r2SCAN+SOC run on Ca2La2Al3GaSi4 (space group #8) (remark: doubtful: it includes the strain energy of another functional's geometry) finished: excess enthalpy over a mechanical mixture of P-3m1 CaLaAl2Si2 and P-3m1 CaLaGa2Si2 = 0.893 meV atom⁻¹